We ran DFT (PBEsol) on PbGeSi6 in P3m1 (remark: doubtful: it includes the strain energy of another functional's geometry) and found that its formation energy from the elements is 0.20 eV/atom.
We ran PET-MAD-S 1.6 (machine-learned potential) on a sheet of ZnCl2 (zinc(II) chloride) and found that its formation energy from the elements is -1.35 eV/atom.
We ran r2SCAN+rVV10 on As1 Bi2 Cl1 Y2 in P3m1, no. 156 and found that its formation energy from the elements is -0.84 eV/atom.
We ran DFT (PBEsol) on ordered W0.5Mo0.5S2 in P-6m2, no. 187 (remark: doubtful: it includes the strain energy of another functional's geometry) and found that its formation energy from the elements is -0.95 eV/atom.
When SnZn5S6 in P3m1 is calculated with MACE-MPA-0+D3(BJ) (machine-learned potential), the formation energy from the elements is -0.76 eV/atom.
We ran MS2 on L12 Ni3Fe (remark: doubtful: it includes the strain energy of another functional's geometry) and found that its formation energy from the elements is -0.08 eV/atom.
We ran LAK on the platinum nickel germanide PtNi3Ge4 in P4/mmm, no. 123 and found that its formation energy from the elements is 0.12 eV/atom.
As measured, Mo3C2 (phase not stated) has a formation enthalpy of -64 kJ/mol. We ran r2SCAN meta-GGA on the molybdenum carbide Mo3C2 in P6_3/mmc, no. 194 and found that its formation energy from the elements is 0.11 eV/atom.
We ran SevenNet-l3i5 (machine-learned potential) on the barium ruthenium titanium oxide Ba2RuTiO6 in P4/mmm, no. 123 and found that its formation energy from the elements is -2.40 eV/atom.
We ran PET-MAD-S 1.6 (machine-learned potential) on the hafnium zirconium niobium nitride Hf2ZrNb2N5 in I4mm, no. 107 and found that its formation energy from the elements is -1.64 eV/atom.
We ran PET-OMat-S (machine-learned potential) on C3 Ge1 Pb4 in R3m, no. 160 (remark: doubtful: it includes the strain energy of another functional's geometry) and found that its formation energy from the elements is 1.22 eV/atom.
We ran PBE+D3(BJ) on ordered In0.5Ga0.5As0.5P0.5 in Pmm2, no. 25 (remark: doubtful: it includes the strain energy of another functional's geometry) and found that its formation energy from the elements is -0.25 eV/atom.
When Si3CGe2 in P3m1 is calculated with DFT (PBE), the formation energy from the elements is 0.33 eV/atom.
We ran DFT (PBE) on C8 Pb1 Si7 in P3m1, no. 156 and found that its formation energy from the elements is 0.07 eV/atom.
We ran DFT-LDA on the barium strontium tin oxide BaSr2Sn3O9 in P4/mmm, no. 123 and found that its formation energy from the elements is -2.62 eV/atom.
When Mg6 O12 S1 Te1 in R-3, no. 148 is calculated with r2SCAN meta-GGA, the formation energy from the elements is -2.30 eV/atom.
When the molybdenum rhenium selenide MoReSe4 in P-6m2, no. 187 is calculated with SCAN (remark: doubtful: it includes the strain energy of another functional's geometry), the formation energy from the elements is -0.34 eV/atom.
We ran WC on A15 Nb3Ga in Pm-3n, no. 223 (remark: doubtful: it includes the strain energy of another functional's geometry) and found that its formation energy from the elements is -0.18 eV/atom.
When intermetallic Co4TiAl3 in Im-3m, no. 229 is calculated with r2SCAN meta-GGA, the formation energy from the elements is -0.54 eV/atom.
When the lead strontium titanium oxide PbSrTi2O6 in Amm2, no. 38 is calculated with DFT (PBEsol), the formation energy from the elements is -2.85 eV/atom.
When SrIn2Si2 in I4/mmm is calculated with r2SCAN+D4 (remark: doubtful: it includes the strain energy of another functional's geometry), the formation energy from the elements is -0.13 eV/atom.
We ran DFT (PBE) on CaMgF4 in P4/mmm and found that its formation energy from the elements is -3.61 eV/atom.
We ran PBE+D3(BJ) on ordered AlSe0.5S0.5 in R3m, no. 160 (R3m ordered phase, 17% dissimilar pairs) and found that its formation energy from the elements is -0.78 eV/atom.
We ran DFT (PBEsol) on the copper cadmium hafnium oxide Cu2CdHfO4 in I4mm, no. 107 and found that its formation energy from the elements is -1.26 eV/atom.
We ran PET-OMat-S (machine-learned potential) on MoSiC2 in P3m1 and found that its formation energy from the elements is 0.17 eV/atom.
We ran rVV10 on Hf1 S1 Te1 in P3m1, no. 156 and found that its formation energy from the elements is -1.20 eV/atom.
We ran DFT (PBE) on Ag2 C1 Pb2 Te1 in P-6m2, no. 187 (remark: doubtful: it includes the strain energy of another functional's geometry) and found that its formation energy from the elements is 0.78 eV/atom.
We ran DFT-LDA on N4 Pb1 Si2 in Imma, no. 74 (remark: doubtful: it includes the strain energy of another functional's geometry) and found that its formation energy from the elements is -0.30 eV/atom.
We ran DFT (PBEsol) on Cl5 Hf2 Si1 Sr2 in Immm, no. 71 and found that its formation energy from the elements is -1.60 eV/atom.
When the titanium niobium nitride Ti3NbN4 in P4/mmm, no. 123 is calculated with WC (remark: doubtful: it includes the strain energy of another functional's geometry), the formation energy from the elements is -1.71 eV/atom.
When intermetallic Lu2Zn17 in R-3m, no. 166 is calculated with DFT (PBEsol) (remark: doubtful: it includes the strain energy of another functional's geometry), the formation energy from the elements is -0.20 eV/atom.
We ran SevenNet-l3i5 (machine-learned potential) on Mo2 S3 Se3 V1 in P3m1, no. 156 (remark: doubtful: it includes the strain energy of another functional's geometry) and found that its formation energy from the elements is -0.75 eV/atom.